crystal  symmetry  system  functional  remark  result
AlAu5  -  (10-10) thin film, t_film ≈ 13 Å, surface ∥ parent {11-20}_hex, Hg replacing the outermost Au  r²SCAN  -  calculated bandgap 0.0 eV
BaN3W  #12  (110) facet, t_film = 14.9 Å  optB88-vdW  -  valence band maximum below the vacuum level 2.8 eV
BiBrMgS2  #12  -  HISS  -  calculated lowest direct band-gap energy E_dir 3.494 eV; directionally averaged hole effective mass (harmonic mean) 1.456 m_e
K2LiRhH6  Fm-3m  -  LDA  -  volume 11 Å³ per atom
SbScSr  #139  Zr at the Sc position (Zr_Sc), 1 out of 10  GAM  -  near-Fermi-level density of states (DOS, window half-width ≈ 0.4 eV) 1.113 states/eV per atom
AsN2SZr4  #187  -  LDA  -  near-Fermi-level density of states (DOS, window half-width ≈ 0.2 eV) 0.384 states/eV per atom
Pd2PtZr  #63  -  r²SCAN  -  heat of formation -1.0 eV/atom
PbHfO3  Ima2  neutral Pb vacancy, 30-atom cell, from the pure elements  HSE06  doubtful: it includes the strain energy of another functional's geometry  E_f 3.9 eV
ordered Cd0.6Hg0.4S0.6Se0.4  #5  -  PET-MAD-S 1.6 (machine-learned potential)  -  volume 27 Å³ per atom
CsScSe5U  #63  neutral Sc self-interstitial (Sc_i), 32-atom supercell  HSE06  -  M_tot per cell 11 Bohr magnetons; largest single-site spin moment (m_max) 2.723 Bohr magnetons
CFeInNi2  #123  neutral In-on-Fe antisite defect (In_Fe), 30-atom supercell  HSE06  not the ground state  near-Fermi-level density of states (DOS, window half-width ≈ 0.4 eV) 0.206 states/eV per atom; spin polarization near the Fermi level 3.95 %; M_tot per cell 12.2 Bohr magnetons; largest single-site spin moment (m_max) 2.628 Bohr magnetons
Y2Si2O7  P21/m  -  SCAN+rVV10  -  calculated width of the largest electronic gap close to E_F 5.827 eV; calculated HOMO-LUMO gap 5.827 eV
Zr2SSeTe2  Pm  sheet, 2 layers  HSE06+D3(BJ)  doubtful  calculated lowest direct band-gap energy E_dir 0.327 eV
As2Bi2O4Se3  #38  -  SCAN+rVV10  doubtful: it includes the strain energy of another functional's geometry  heat of formation -0.6 eV/atom
Ge2Ir3SiTi3  #189  -  MS-PBEl  doubtful: it includes the strain energy of another functional's geometry  enthalpy of mixing ΔH_mix from the P-62m end members TiIrGe and TiIrSi -24.95 meV/atom
O8PbSn5  #10  -  SevenNet-0 (machine-learned potential)  doubtful: it relaxed to a cell whose proportions differ from the given one's by over 8%  volume 17 Å³ per atom